First-principles data

VMoPd (P4/nmm) was studied in HSE, where its energy of formation equals -0.20 eV/atom.

WRh2Ni (I4/mmm, tetragonal) was studied in LDA (remark: doubtful: it includes the strain energy of another functional's geometry), where its energy of formation equals -0.20 eV/atom.

Within LDA, Sn3S4Se2 (Cm) is found to have an energy of formation of -0.46 eV/atom.

Within vdW-DF-C09, Ag2YBiTe4 (P2/m, monoclinic) is found to have an energy of formation of -0.49 eV/atom.

Within r²SCAN, HfCoCuSi2 (I-4m2, tetragonal) is found to have an energy of formation of -0.52 eV/atom.

MoRh3Al2 (P4/mmm, tetragonal) was studied in HSE, where its energy of formation equals -0.95 eV/atom.

BaPdInZn2 (I4mm, tetragonal) was studied in SG4, where its energy of formation equals -0.32 eV/atom.

Sc4Zr2In2ON (I4/mmm) was studied in rMS-RPBEl, where its energy of formation equals -1.17 eV/atom.

Within r²SCAN, CsRbCa2As2 (P4mm, tetragonal) is found to have an energy of formation of -1.05 eV/atom.

Within PET-OMat-S (machine-learned potential), LiCaAs (P-6m2, hexagonal) is found to have an energy of formation of -0.91 eV/atom.

Within r²SCAN, ZrNbMoP3 (R3, rhombohedral) is found to have an energy of formation of -1.04 eV/atom.

alpha-arsenic(III) telluride (C2/m, monoclinic) was studied in rVV10, where its energy of formation equals 0.00 eV/atom. As measured, it has a formation enthalpy of -37.7 kJ/mol, or -0.0781 eV/atom (monoclinic, 298.15 K).

HgCdSSe (Pmm2, orthorhombic) was studied in GGA-PBEsol, where its energy of formation equals -0.38 eV/atom.

Ca2NiP (Amm2, orthorhombic) was studied in optB88-vdW (remark: doubtful: it includes the strain energy of another functional's geometry), where its energy of formation equals -0.76 eV/atom.

Hf4VMo3Ga4 (I-42m, tetragonal) was studied in GGA-PBEsol, where its energy of formation equals -0.40 eV/atom.

Within optB86b-vdW, BaCoCu2O4 (P4/mmm, tetragonal) (remark: doubtful: it includes the strain energy of another functional's geometry) is found to have an energy of formation of -1.34 eV/atom.